DFT results

rhombohedral Mn3Fe5 in R-3m, (11-20) surface plane, 6.1 Å film | DFT-PBEsol (remark: doubtful: the cells may be in different spin or electronic states, so their differences needn't come from the stated change) | net moment: 0.22 μB per atom
tetragonal TaCo4Al3 in I4/mmm | PBEsol+SOC | net moment: 0.26 μB per atom
Rb2CdF2Cl2, (100) thin film, about 9 Å thick (on the ordered crystal's own axes), with Cu for the outermost Cd | DFT-PBEsol (remark: doubtful) | net moment: 0.07 μB per atom
Co3Ga, (100) thin film, about 7 Å thick, with In for the outermost Ga | DFT-HSE06 (remark: doubtful: the cells may be in different spin or electronic states, so their differences needn't come from the stated change) | net moment: 1.25 μB per atom